Crystal & Space group & experiment & Method & Modulus of rigidity (Hill average) [GPa] & VRH Young's modulus [GPa] & c11 [GPa] & c12 [GPa] & c13 [GPa] \\
\hline
silicon carbide & P3m1 & SiC (α, P63mc): shear modulus 197 GPa, Young's modulus 414 GPa (ceramic) & GFN1-xTB (tight binding) & 135.3 & 332.4 & 403.1 & 120.6 & 83.95 \\